Computed values

Task: estimate the ωB97M-V//r2SCAN+rVV10 result for the ligand transfer F* + SiCl(CH3)3 → Cl* + SiF(CH3)3, which hands Cl to a top Al atom (originally bonded to 6 F) on 6-fold site of α-AlF3(01-12) (1.92 nm² surface cell) (remark: not checked against measurements; the product has a lower form).
Answer: energy of the separated products relative to the separated reactants 0.69 eV and product desorption energy 1.50 eV

Q: What does RPBE//rev-vdW-DF2 give for SiH4* dissociation to SiH3* and H* on the Ni/Si-terminated NiSi(111) surface at a preadsorbed CH2CHCH2 coverage of 1.7 nm⁻² (surface cell area 1.16 nm²) (remark: not checked against measurements; it may split as it lands)?
A: The energy change of the surface reaction, each species adsorbed on its own is -1.29 eV.

Task: estimate the HSE06-D3(BJ)//r2SCAN+rVV10 result for the ligand transfer F* + SiH2Cl2 → Cl* + SiH2FCl, which hands Cl to a top Al atom (originally bonded to 3 O and 3 F) on F-terminated α-Al2O3(0001) (15.3 F/nm²) (1.37 nm² surface cell) (remark: not checked against measurements; a surface atom is also pulled from its site; the product has a lower form).
Answer: energy of the separated products relative to the separated reactants 2.34 eV and product desorption energy 0.59 eV

Task: estimate the r2SCAN+rVV10//rev-vdW-DF2 result for the bond-breaking step CH3CH2OH* → CH3CH2O* + hydrogen adatom on molybdenum (110) with a preadsorbed C6H6 density of 1.7 nm⁻² (surface cell area 1.75 nm²) (remark: not checked against measurements).
Answer: energy change of the surface reaction, each species adsorbed on its own -1.80 eV

Q: What does optB88-vdW//rev-vdW-DF2 give for the reaction Sc(MeCp)* → Sc(cyclo[C(CH2)CHCHCHCH])* + H* on Sc/Si-terminated ScSi(010) (axes c < a < b) (remark: this method puts whole depositions too far uphill)?
A: The energy change of the surface reaction, each species adsorbed on its own is -0.38 eV.

Task: estimate the optB88-vdW//rev-vdW-DF2 result for the loss of one H atom from adsorbed CH3C(CH3)NH to the Hf/N-terminated HfN(100) surface, leaving CH3C(CH2)NH* and H* (remark: not checked against measurements).
Answer: energy change of the surface reaction, each species adsorbed on its own -0.48 eV

Task: estimate the RPBE//r2SCAN+rVV10 result for the etch step F2(g) → 2 F (each on 1 Si) (F2 breaking its F-F bond) on bare β-Si3N4(0001) (1.50 nm² cell) (remark: not checked against measurements; the surface is metastable, as it has a lower form).
Answer: E(product) − E(separated reactants) -7.89 eV

Task: estimate the r2SCAN+rVV10//rev-vdW-DF2 result for the reaction Ti(N(CH3)2)Cl* → TiCl* + N(CH3)2* on N/Ti-terminated TiN(100) (remark: this method puts whole depositions too far uphill).
Answer: energy change of the surface reaction, each species adsorbed on its own 1.64 eV

Task: estimate the optB88-vdW//rev-vdW-DF2 result for the reaction SiHCl3* → SiHCl2* + Cl* on Ni-terminated δ-Ni2Si(100) (axes b < a < c) precovered with 5.7 CO per nm² (surface cell area 1.05 nm²) (remark: not checked against measurements; the layer rearranges into a higher form than its reference, and a lower one may exist; it may split as it lands).
Answer: energy change of the surface reaction, each species adsorbed on its own -0.65 eV

Q: What does r2SCAN+rVV10 give for the reaction CH3* → CH2* + H* (decomposition of an adsorbed fragment; the group's H moves to a surface Si atom that is bonded to its site, and its C atom bonds to a surface Si atom that is bonded to its site) at neighbouring atoms of two dimers in one row (Si-CH3 and Si-H) on otherwise clean silicon(001) with the 2×1 reconstruction (2.36 nm² supercell) (remark: not checked against measurements; a state with two lone dangling bonds may have a lower, spin-polarized form)?
A: The reaction energy is 0.20 eV.

Task: estimate the RPBE//r2SCAN+rVV10 result for the etch step (*Ge)2(*GeCl)SiCl + Cl2(g) → (*Ge)(*GeCl)SiCl2 + *GeCl (Cl2 breaking the Si-Ge back bond) on Si0.5Ge0.5(100)-(2×1), with one Cl on each dimer atom (at the Si that starts bonded to Cl at 2.04, Ge at 2.38, Ge at 2.39 and Ge at 2.46 Å, whose 2.39 Å bond breaks, 1.22 nm² cell) (remark: not checked against measurements; one random arrangement of the alloy).
Answer: E(product) − E(separated reactants) -0.22 eV

Task: estimate the rev-vdW-DF2 on r2SCAN+rVV10 geometries result for the reaction In-O + H2 → In-H + H-O of one molecule with one In-O bond in non-crystalline In2O3 (single site chosen for a low-energy product: bond length 2.05 Å, In under attack bound to 5 O, departing O bound to 3 In with angles of 100° and 141° to that bond) (remark: the same calculation in r2SCAN+rVV10 missed its lab check on reaction energies; a learned potential made the glass; other bonds change too; the search is unsure in glasses with a metal; reducing the cations instead may be far more favourable; the attacked bond doesn't fully break).
Answer: E(product) − E(empty glass) − E(free molecule) -0.34 eV